Computed values

Zr3Si5C4Ge4 (Pm) by PBEsol → E_form -0.1 eV atom⁻¹
NbW2Ge3Si3 (I4mm) by optB88-vdW → E_form -0.1 eV atom⁻¹
LiHTaNbO6 (R3) by PBE (remark: doubtful: it includes the strain energy of another functional's geometry) → E_form -2.3 eV atom⁻¹
TiMoCN (R3m) by r2SCAN (remark: doubtful: it includes the strain energy of another functional's geometry) → E_form -0.9 eV atom⁻¹
Cu2InAlO4 (P-3m1) by PBEsol → E_form -1.6 eV atom⁻¹
Ba3Ti2SnO9 (Pmm2) by vdW-DF-C09 (remark: doubtful: it includes the strain energy of another functional's geometry) → E_form -3.3 eV atom⁻¹
ordered Hf0.375Ti0.625N (P4mm) by r2SCAN (remark: doubtful: it includes the strain energy of another functional's geometry) → E_form -2.0 eV atom⁻¹
MgCdSn2O6 (R3) by MS2 (remark: doubtful: it includes the strain energy of another functional's geometry) → E_form -1.8 eV atom⁻¹
ScIn4GaN6 (C2/m) by MACE-MPA-0 (machine-learned potential) → E_form -0.1 eV atom⁻¹
ScTiO3 (R3m) by LAK (remark: doubtful: it includes the strain energy of another functional's geometry) → E_form -3.1 eV atom⁻¹
NaSnS2 (Fd-3m) by SevenNet-l3i5 (machine-learned potential) → E_form -0.7 eV atom⁻¹
MgAg5P (P4/mmm) by PET-OMat-S (machine-learned potential) → E_form 0.0 eV atom⁻¹
TiNbSi4 (F222) by PBE (remark: doubtful: it includes the strain energy of another functional's geometry) → E_form -0.5 eV atom⁻¹
AlIn3PAs3 (Amm2) by PBE → E_form -0.3 eV atom⁻¹
PbZrO3 (lead(II) zirconate) (Amm2) by LDA (remark: doubtful: it includes the strain energy of another functional's geometry) → E_form -2.8 eV atom⁻¹
ordered In0.75Ga0.25Se (I422) by PBE (remark: doubtful: it includes the strain energy of another functional's geometry) → E_form -0.4 eV atom⁻¹
Ga5AlBi6 (Cm) by PBE → E_form 0.0 eV atom⁻¹
TiNbB4 (P6/mmm) by r2SCAN → E_form -1.0 eV atom⁻¹
Ba2BiTaO6 (Fm-3m) by PBE → E_form -2.6 eV atom⁻¹
Ti4CN3 (Pmmm) by PBEsol → E_form -1.7 eV atom⁻¹
RbBi2 (Fd-3m) by r2SCAN (remark: doubtful) → E_form -0.3 eV atom⁻¹
NbMo3C2N2 (P3m1) by r2SCAN+D3(BJ) → E_form -0.5 eV atom⁻¹
YScO3 (yttrium orthoscandate) (R3c) by SCAN (remark: doubtful: it includes the strain energy of another functional's geometry) → E_form -3.9 eV atom⁻¹
Sb2GaAs3 (I-4m2) by PBEsol → E_form 0.2 eV atom⁻¹
Bi5SbSe6 (P3m1) by PBE+D3(BJ) → E_form -0.3 eV atom⁻¹
Ba2ZrTiO6 (Fm-3m) by PBEsol → E_form -3.3 eV atom⁻¹
Na2PbSiO4 (Pmmm) by PBE+D3 (remark: doubtful: it includes the strain energy of another functional's geometry) → E_form -1.5 eV atom⁻¹
WVO4 (Pnc2) by PBEsol → E_form -2.2 eV atom⁻¹
Zn4TeO7 (F-43m) by AM05 → E_form -1.2 eV atom⁻¹
In2GaAs3 (Cm), Cm order by AM05 (remark: doubtful: it includes the strain energy of another functional's geometry) → E_form -0.2 eV atom⁻¹
Cs2Ni3ZrF12 (R-3m) by PBE → E_form -2.5 eV atom⁻¹
Ca2TeO5 (C2/c) by LAK (remark: doubtful: it includes the strain energy of another functional's geometry) → E_form -2.4 eV atom⁻¹